First-principles data

crystal; space group; case; theory; remark; result
diamond (C); -; substitutional Se (Se_C), +2 charge state, 1 × 10²⁰ defects per cm³, excluding phonon scattering by free carriers; r2SCAN + T-matrix and Boltzmann transport; this method missed its lab check on dopants that give free carriers; "lattice thermal conductivity at 300 K (free paths limited by boundaries to 20 nm) 63.5 W/(m K); lattice thermal conductivity at 300 K (free paths limited by boundaries to 100 nm) 172 W/(m K); lattice thermal conductivity at 300 K (free paths limited by boundaries to 1000 nm) 325 W/(m K)"
aqueous half-reaction [MoO2F2(H2O)2] + e⁻ ⇌ [MoOF2(OH)2]⁻ + H2O; -; -; r2SCAN-D4/SMD//B3LYP-D4 with no outer waters and a literature proton hydration energy; "the same calculation in ωB97M-V/SMD missed its lab check; the method's mean absolute error on like measurements is 0.26 V"; standard reduction potential vs SHE -0.22 V
Si2Cl6 adsorbed on W(110), with half a layer of O in threefold hollows (2×1); -; coverage 0.88 per nm², intact; rev-vdW-DF2; "not checked against measurements; at best metastable, as a reacted form is lower in r2SCAN+rVV10"; adsorption energy (negative if bound) -0.59 eV
single indium adatom on a bare InP(110) surface; -; -; transition-state theory on PBEsol with r2SCAN+rVV10's prefactor; the same calculation in r2SCAN+rVV10 missed its lab check on barriers; "rate per path of hopping in the second easiest direction (25 °C) 410 s⁻¹; rate per path of hopping in the second easiest direction (100 °C) 35000 s⁻¹; rate per path of hopping in the second easiest direction (250 °C) 5.4e+06 s⁻¹; rate per path of hopping in the second easiest direction (400 °C) 8.8e+07 s⁻¹"
amorphous form of Ga₂O₃; -; "Ga atom (neighbours O at 1.84, 1.89, 1.93, 2.03 and 2.07 Å; nearest metal Ga at 2.91 Å; 5.22 Å from the defect) at an O vacancy (charge +1; the missing O was bonded to 3 Ga; nearest metals Ga at 1.9 Å, Ga at 2.2 Å, Ga at 2.6 Å, Ga at 2.7 Å and Ga at 2.9 Å)"; r²SCAN; "a learned potential made the glass; this form is never the stable one in HSE06"; "net s spin on the atom (in its PAW sphere) 0.003 electrons; net p spin on the atom (in its PAW sphere) 0.001 electrons; net d spin on the atom (in its PAW sphere) 0.001 electrons"
wurtzite ZnO; P63mc; interstitial Mn, in the lowest form on its migration path; r²SCAN; "a rival form or path lies close; not checked against measurements"; "relaxation volume (charge +2, Fermi level at the valence band top) 18.3 Å³; relaxation volume (charge +2, Fermi level at the conduction band bottom) 21.6 Å³"
reaction HF + GeH₂(SiH₃)₂ → GeH₂F(SiH₃) + SiH₄ in aqueous solution; -; 1 M in pure H2O, no dissociation, no explicit solvent waters; r2SCAN-D4/SMD//B3LYP-D4; "checked against only a few measurements; the continuum hydrates HF too weakly"; Gibbs energy of reaction at 25 °C -30.0 kJ/mol
bare amorphous InGaZnO₄ substrate; -; "surface Ga atom (bonded to 3 O, and to N of the adsorbate; 1.8 Å below the adsorbate-free surface's top heavy atom) beside intact adsorbed SiMe3(NHSiMe3), adsorption density 0.86 nm⁻²"; HSE06 ΔSCF on r2SCAN+rVV10 geometries; "its lab check passed, but had no case like this; one small patch, and a learned potential made the glass; a bond of the surface opens"; core-level Ga 2p3/2 binding-energy shift (relative to the substrate's own line) 0.04 eV
organosilica glass (SiCOH) with Si:CH3 = 3:2 (model composition Si₂₇C₁₈O₄₅H₅₄); -; reaction Si-O + NH3 → Si-NH2 + H-O of one molecule with one Si-O bond, at one typical 1.61 Å bond of the attacked SiO4 unit, leaving O shared by 2 Si with a bond angle of 139°, product-state values; r2SCAN+rVV10; the glass is a bond-switching model; "Bader charge of the attacked Si 3.23 e; Bader charge of the leaving O -1.47 e; Bader charge of the molecule's N -1.63 e; Bader charge of the transferred H 0.64 e"
cobalt silicide CoSi₂; Fm-3m; substitutional In on the Si site (In_Si); PBEsol + defect scattering theory; not checked against measurements; residual resistivity in the dilute limit 3.17 μΩ cm per at.%
AlFI on Al/Rh-terminated RhAl(110); -; -; rev-vdW-DF2; "a pose with a barely broken bond is lower; some starts fell apart, so it may be short-lived"; "net Bader charge on the adsorbate 0.59 e; work function change on adsorption (one adsorbate per 1.01 nm²) 0.29 eV; highest harmonic wavenumber of the adsorbate 810 cm-1"
wurtzite GaN alloyed with In at 16.7% of the cation sites; -; (0001) film, -2% biaxial strain, one Ga₄₀In₈N₄₈ SQS, single-domain; r2SCAN+rVV10; not checked against measurements; "elastic constant C11 361 GPa; elastic constant C12 160 GPa; elastic constant C13 109 GPa; elastic constant C33 405 GPa; elastic constant C44 82 GPa"
fragmentation of gaseous In(NH₂) into In⁻ and NH₂ upon electron attachment; -; -; ωB97M-V//ωB97X-D3(BJ); "not checked against measurements; an atom's spin-orbit lowering may be too small"; thermochemical threshold energy at 0 K 2.80 eV
amorphous SiO2 with 4.1 OH per nm²; -; "trimethylaluminium adsorbed on a full inhibitor layer of acetic acid (bound by AcOH + OH* → C2H3O2* + H2O; 3.4 per nm²), less one molecule per cell,, 1.45 nm² cell, gas at 10 Pa"; transition-state theory on ωB97M-V//r2SCAN+rVV10; "not checked against measurements; one patch of a glass that a learned potential made; the slab has a lower form; with estimated vibrations"; log10 of the equilibrium fractional coverage by the intact molecule, ignoring reactions (250 °C) -3.7
polar-face SiO₂/4H-SiC interface model 4; -; "C atom (bonded to 3 Si at 1.78 to 1.79 Å; 0.0 Å from the defect's centre; 0.9 Å into the 4H-SiC from the interface at the C face (000-1) of 4H-SiC) at a C dangling bond (backed by three Si) (charge -1; 0.9 Å into the 4H-SiC from the interface at the C face (000-1) of 4H-SiC) in a stack"; PBEsol ΔSCF on HSE06 geometries; "atoms' shifts narrowly missed their lab check; one small model of the interface"; "core-level C 1s binding-energy shift (relative to the mean line inside the 4H-SiC without the defect) -1.92 eV; initial-state part of the C 1s shift (relative to the mean line inside the 4H-SiC without the defect) -1.87 eV; final-state (screening) part of the C 1s shift (relative to the mean line inside the 4H-SiC without the defect) -0.05 eV"
hydrolysis of the Si–O bond in the SiO₂ cluster model SiF₃-OSiH₃ by H2O in aqueous solution; -; associative mechanism, in pure water, 3 extra water molecules treated explicitly; ωB97M-V/SMD//B3LYP-D4; "this method missed its lab check; the change with temperature is unreliable"; "Gibbs energy barrier at 80 °C (largest rise from the reactants or any minimum reached first) 36.1 kJ/mol; log10 of the Eyring rate per bond in s⁻¹ (80 °C, in pure water) 7.5; Gibbs energy barrier at 160 °C (largest rise from the reactants or any minimum reached first) 48.5 kJ/mol; log10 of the Eyring rate per bond in s⁻¹ (160 °C, in pure water) 7.1"